We ran DFT (PBEsol) on SnGaLiSe₄ (space group Aem2) and found that its total-energy difference E − E(ordered I4̄) is 42.25 meV atom⁻¹.
We ran DFT (PBEsol) on BiIn₃Au₂Ag₁₀ (space group Pmmm) and found that its theoretical energy band gap is 0.00 eV.
When Zn₃NaRbO₄ (space group Cm) is calculated with EV93, the theoretical minimum direct band gap is 1.684 eV.
We ran DFT (PBEsol) on Mn₃MoHf₂ (space group R3̄m) and found that its v_t (polycrystal) is 2.431 km/s and its θ_D from the mean sound velocity is 332.2 K.
We ran MACE-MPA-0 (machine-learned potential) on LiSiNO (space group Pmmn) and found that its modulus of rigidity (Hill average) is 120.3 GPa, its E_Hill is 286.1 GPa, its Poisson's ratio (Voigt–Reuss–Hill average) is 0.189, its v_L (polycrystal) is 9.621 km/s, its v_t (polycrystal) is 5.958 km/s and its θ_D from the mean sound velocity is 979.5 K.
When beta-TaNO (space group P2₁/c) (P = 20 GPa) is calculated with r²SCAN+SOC, the electron effective mass is 0.73 m_e.
When Al₂InScN₄ (space group P4/mmm) (same cell size and shape as ScInGa₂N₄) is calculated with HSE06+BSE, the real part of the complex refractive index at 589 nm with excitonic effects is 2.781.
When NbV5C4 (space group P4/m) is calculated with AM05, the theoretical energy band gap is 0.00 eV.
We ran HSE06 hybrid DFT on Ga₄AlNP₄ (space group R3m) and found that its lattice constant a is 3.721 Å, its c-axis lattice parameter is 45.84 Å, its crystallographic density D_x is 4.022 g/cm³, its mean nearest-neighbour (NN) spacing is 2.232 Å, its minimum first-shell distance around P is 2.311 Å and its maximum first-shell P–neighbour separation r_max is 2.356 Å.
We ran HSE06 hybrid DFT on RuMo₄Ti₅ (space group P4/mmm) and found that its theoretical energy band gap is 0.00 eV.
When Sn₃Hf₂Se₁₀ (space group C2/m) is calculated with HSE06+D3(BJ), the theoretical energy band gap is 0.43 eV.
When V₆O (space group P3̄1m) is calculated with DFT (PBEsol), the atomic volume is 12.1 Å3/atom.
When AgCrP2S6 (space group P2/c) is calculated with HSE06 hybrid DFT (remark: not the ground state), the net magnetization is 0.30 μB per atom.
We ran r2SCAN meta-GGA on CdPb₄SeTe₄ (space group I4/mmm) and found that its hole conductivity effective mass (directional harmonic mean) is 0.172 m_e and its median of the energy distribution of optical transitions is 2.404 eV.
When Ni₂Fe₂CoMn (space group P2/m) is calculated with PET-OMat-S (machine-learned potential), the lowest q = 0 optical phonon frequency ν_opt (minus sign if imaginary) is 126.9 cm⁻¹.
When Bi₂Al₂Se₅ (space group P3̄m1) is calculated with r²SCAN+rVV10, the density of states within about 0.2 eV of the Fermi energy is 0.284 states/eV per atom.
We ran PET-OMAD-S (machine-learned potential) on Hf₄N₃ (space group C2/m) (-3% isotropic strain within the (001) plane) and found that its elastic strain energy is 29.32 meV atom⁻¹ and its ⟨σ_∥⟩ (tension positive) is -12.84 GPa.
We ran r2SCAN meta-GGA on Pt₂MnZr (space group I4̄m2) (parallel (FM) spin order) and found that its theoretical energy band gap is 0.00 eV.
When NbTl₂O₃F (space group I4mm) is calculated with DFT (PBEsol), the atomic volume is 16.6 Å3/atom.
We ran BEEF-vdW on N-Nb2O5 (space group C2/m) (-2.4% biaxial strain in the (001) plane) and found that its electron effective mass is 0.81 m_e. Experimentally, Nb2O5 (α) has an electron mass of 4 m_e (oxygen-deficient, n-type, Seebeck effect).
When Fe₃NiO₆ (space group Cmmm) (uniaxial [001] strain of -3%) is calculated with DFT (PBEsol), the density of states within about 0.2 eV of the Fermi energy is 0.721 states/eV per atom, the spin polarisation of the electronic states near the Fermi level is -8.70 % and the maximum spin magnetic moment on a single atom is 2.081 μB.
When FeS₂I (space group C2/m) (+4.5% isotropic strain within the (001) plane) is calculated with r2SCAN meta-GGA, the theoretical energy band gap is 0.00 eV.
We ran SOGGA on NbSn2S6 (space group C2/m) (-1.5% uniaxial strain along [001]) and found that its theoretical energy band gap is 0.00 eV.
We ran optB88-vdW on D022 VAl3 (space group I4/mmm) and found that its power reflection coefficient at 589 nm is 55.14 %, its refractive index at 589 nm is 5.255, its k (589 nm) is 2.781, its refractive index at 193 nm is 0.834 and its k (193 nm) is 3.112.
We ran PET-OMat-S (machine-learned potential) on Ca₃Sr₃Si₁₀ (space group C2) and found that its atomic volume is 23.1 Å3/atom.
When Bi₂Ag₂CuFr₃ (space group C2/m) is calculated with HSE06 hybrid DFT, the theoretical minimum direct band gap is 1.715 eV and the hole conductivity effective mass (directional harmonic mean) is 0.577 m_e.
We ran DFT-LDA on Au₂Ni₅Sb (space group I4/mmm) (same cell size and shape as Ni₅Mn₂Sb) and found that its density of states within about 0.2 eV of the Fermi energy is 0.695 states/eV per atom.
When YbSe (space group Pm3̄m) is calculated with DFT (PBEsol) (remark: 4f levels left out), the theoretical minimum direct band gap is 0.197 eV.
We ran LC-ωPBE on RhAuGeS₄ (space group Imma) and found that its strong optical absorption onset E_onset at 10 μm⁻¹ is 5.753 eV, its power reflection coefficient at 589 nm is 20.39 %, its refractive index at 589 nm is 2.647, its k (589 nm) is 0.000, its refractive index at 193 nm is 4.022 and its k (193 nm) is 1.056.
We ran DFT-LDA on C₁₆H₁₀ZnN₄O₂ (space group P1̄) (remark: doubtful) and found that its electron effective mass is 4.48 m_e.
When CoCr₈ScSi₂ (space group I4₁/amd) is calculated with DFT (PBE), the theoretical k-mesh bandgap (can be wider than the actual bandgap, values under 0.1 eV given as 0) is 0.00 eV.
We ran HSE06 hybrid DFT on In₂Ag₅ (space group P1̄) (remark: doubtful: it includes the strain energy of another functional's geometry) and found that its formation energy is -0.05 eV per atom.